First-principles data

Formula	Case	Theory	Remark	Result
amorphous HfO2 capacitor with Ti3AlC(001) electrodes	Al atom (bonded to 1 O at 1.93 Å and 7 Ti at 2.74 to 3.10 Å; 3.1 Å from the defect's centre; in the electrode's outer plane) at a Ti vacancy (in the electrode's outer plane) in a stack	r²SCAN ΔSCF	atoms' shifts narrowly missed their lab check; one small model of the interface; the stack's own moments are left out	core-level Al 2p binding energy (from the Fermi level, calibrated to one measured line) 72.47 eV
amorphous Al2O3 MIM capacitor with Mo(110) electrodes	Al atom (bonded to 3 O at 1.81 to 1.83 Å and 1 Mo at 2.70 Å; 2.3 Å into the amorphous Al2O3 from the electrode's outer plane) in a stack	LAK ΔSCF on r²SCAN geometries	atoms' shifts narrowly missed their lab check; one small model of the interface; the stack has a lower, rebuilt form; the oxide's binding energies are probably too high	core-level Al 2p binding energy (from the Fermi level, calibrated to one measured line) 73.91 eV
(100)-oriented orthorhombic Hf0.5Zr0.5O2 on amorphous SiO2	added Al atom (bonded to 5 O at 1.81 to 1.87 Å; 1.9 Å into the orthorhombic Hf0.5Zr0.5O2 from the interface) at an O vacancy with 2 Al in place of Zr and Hf beside it (charge 0; 1.2 Å into the orthorhombic Hf0.5Zr0.5O2 from the interface) in a stack	HSE06 ΔSCF	atoms' shifts narrowly missed their lab check; one small model of the interface; the alloy is an ordered stand-in	core-level Al 2p binding energy (from the valence band maximum of orthorhombic Hf0.5Zr0.5O2, calibrated to one measured line) 71.84 eV
monoclinic ZrO2(010) slab contacted on both sides by TiN(001)	added Al atom (bonded to 5 O at 1.78 to 1.97 Å; 2.4 Å into the monoclinic ZrO2(010) from the electrode's outer plane) at Al on N's site (2.4 Å into the monoclinic ZrO2(010) from the electrode's outer plane) in a stack	r²SCAN ΔSCF	atoms' shifts narrowly missed their lab check; one small model of the interface; the stack has a lower, rebuilt form; includes a wider rearrangement of the stack; atoms move off their sites; the stack's own moments are left out; the oxide's binding energies are probably too high	core-level Al 2p binding energy (from the Fermi level, calibrated to one measured line) 75.28 eV
amorphous Al2O3 capacitor with TaN(001) electrodes	Al atom (bonded to 6 O at 1.83 to 2.06 Å; 5.4 Å into the amorphous Al2O3 from the electrode's outer plane) in a stack	LAK ΔSCF on r²SCAN geometries	atoms' shifts narrowly missed their lab check; one small model of the interface; the stack has a lower, rebuilt form; the oxide's binding energies are probably too high	core-level Al 2p binding energy (from the Fermi level, calibrated to one measured line) 76.84 eV